First-principles data

tetragonal Ca<sub>2</sub>CuAl<sub>4</sub>Ge<sub>2</sub> [I4/mmm] by r²SCAN → W<sub>adh</sub> with Al(111) (DFT, r²SCAN) 0.93 J/m2, γ<sub>int</sub> with Al(111) (r2SCAN) 0.53 J/m2, ratio of work of adhesion to work of cohesion for the interface with Al(111) (DFT-r2SCAN) 0.494